Simulation summary

Zr2NO [R-3m, rhombohedral] by SevenNet-0 (machine-learned potential) → polycrystalline shear modulus in the Voigt-Reuss-Hill approximation 48.28 GPa, isotropic Young's modulus in the Voigt–Reuss–Hill (VRH) scheme 134.2 GPa, elastic stiffness c11 278.1 GPa, elastic stiffness c12 170.6 GPa, elastic stiffness c13 176.5 GPa, elastic stiffness c33 228.4 GPa
NiSnO3 [R3c, rhombohedral] by SevenNet-l3i5 (machine-learned potential) → polycrystalline shear modulus in the Voigt-Reuss-Hill approximation 67.91 GPa, isotropic Young's modulus in the Voigt–Reuss–Hill (VRH) scheme 178.6 GPa, Poisson's ratio from the Hill-averaged bulk and shear moduli 0.315, polycrystalline longitudinal sound velocity 6.191 km s⁻¹, transverse sound velocity vt of the polycrystalline aggregate 3.217 km s⁻¹, θD^el 476.1 K